Computed values

Task: estimate the PET-MAD-S 1.6 (machine-learned potential) result for FeB-type titanium monosilicide (100) in Pnma (6.5 Å film).
Answer: specific surface energy 2.68 J/m^2

Task: estimate the PBE result for the (0001) surface of Cu3Ga in P63/mmc (6.4 Å film).
Answer: specific surface energy 1.07 J/m^2